Computed values

An osmium dopant on a silicon site (OsSi) in 4H-carborundum (lowest-energy configuration for each charge state) was studied in HSE06 (remark: not checked against measurements), where its lowest diagonal component of the elastic dipole tensor in its principal axes, for charge state -1 and a Fermi level at the valence band edge (positive if it swells the crystal) equals 6.8 eV, its elastic dipole P_mid (intermediate eigenvalue, positive for outward expansion of the crystal), charge -1, EF = VBM equals 6.8 eV and its highest principal component of the elastic dipole tensor, P_max (charge state -1, Fermi level at the valence band maximum, positive for expansion of the host) equals 15.7 eV.

Within HSE06, a technetium dopant on a silicon site (TcSi) in β-trisilicon tetranitride (lowest-energy configuration for each charge state) (remark: the supercell may bias an open shell's anisotropy; not checked against measurements) is found to have a lowest diagonal component of the elastic dipole tensor in its principal axes, for charge state +1 and a Fermi level at the valence band edge (positive if it swells the crystal) of 5.4 eV, an elastic dipole P_mid (intermediate eigenvalue, positive for outward expansion of the crystal), charge +1, EF = VBM of 13.0 eV and a highest principal component of the elastic dipole tensor, P_max (charge state +1, Fermi level at the valence band maximum, positive for expansion of the host) of 13.6 eV.

A defect pair of interstitial lithium and a carbon dopant on an oxygen site (Li_i–C_O) in monoclinic hafnium dioxide (space group #14) (lowest-energy configuration for each charge state) was studied in HSE06 (remark: not checked against measurements), where its lowest diagonal component of the elastic dipole tensor in its principal axes, for charge state -1 and a Fermi level at the valence band edge (positive if it swells the crystal) equals 5.3 eV, its elastic dipole P_mid (intermediate eigenvalue, positive for outward expansion of the crystal), charge -1, EF = VBM equals 6.5 eV and its highest principal component of the elastic dipole tensor, P_max (charge state -1, Fermi level at the valence band maximum, positive for expansion of the host) equals 18.8 eV.

Within HSE06, interstitial nickel (Ni_i) in alpha-aluminium oxide (space group #167) (lowest-energy configuration for each charge state) (remark: not checked against measurements) is found to have a lowest eigenvalue of the elastic dipole tensor in charge state 0 (positive for lattice expansion) of 15.9 eV, a P2 (q = 0), elastic dipole tensor eigenvalue with P1 ≤ P2 ≤ P3 (positive for expansion) of 17.7 eV and an elastic dipole tensor, max. principal value (q = 0, > 0 for expansion) of 23.8 eV.

Within r2SCAN, antisite gallium on the nitrogen sublattice (GaN) in wurtzite gallium(III) nitride (lowest-energy configuration for each charge state) (remark: not checked against measurements) is found to have a lowest eigenvalue of the elastic dipole tensor in charge state 0 (positive for lattice expansion) of 19.1 eV, a P2 (q = 0), elastic dipole tensor eigenvalue with P1 ≤ P2 ≤ P3 (positive for expansion) of 19.1 eV and an elastic dipole tensor, max. principal value (q = 0, > 0 for expansion) of 29.2 eV.

Within r2SCAN, interstitial Pt in wurtzite AlN (space group P63mc) (in the lowest form on its migration path) (remark: not checked against measurements) is found to have a lowest eigenvalue of the elastic dipole tensor in charge state 0 (positive for lattice expansion) of 20.1 eV, a P2 (q = 0), elastic dipole tensor eigenvalue with P1 ≤ P2 ≤ P3 (positive for expansion) of 20.5 eV and an elastic dipole tensor, max. principal value (q = 0, > 0 for expansion) of 35.6 eV.

Within DD-r2SCAN, interstitial oxygen (O_i) in hexagonal lanthanum(III) oxide (lowest-energy configuration for each charge state) (remark: not checked against measurements) is found to have a lowest diagonal component of the elastic dipole tensor in its principal axes, for charge state -2 and a Fermi level at the valence band edge (positive if it swells the crystal) of 4.3 eV, an elastic dipole P_mid (intermediate eigenvalue, positive for outward expansion of the crystal), charge -2, EF = VBM of 11.8 eV and a highest principal component of the elastic dipole tensor, P_max (charge state -2, Fermi level at the valence band maximum, positive for expansion of the host) of 11.8 eV.

Within DD-r2SCAN, a cobalt dopant on a zirconium site (CoZr) in monoclinic zirconium oxide (lowest-energy configuration for each charge state) (remark: the supercell may bias an open shell's anisotropy; not checked against measurements) is found to have a lowest diagonal component of the elastic dipole tensor in its principal axes, for charge state -1 and a Fermi level at the valence band edge (positive if it swells the crystal) of -8.5 eV, an elastic dipole P_mid (intermediate eigenvalue, positive for outward expansion of the crystal), charge -1, EF = VBM of -2.4 eV and a highest principal component of the elastic dipole tensor, P_max (charge state -1, Fermi level at the valence band maximum, positive for expansion of the host) of -0.5 eV.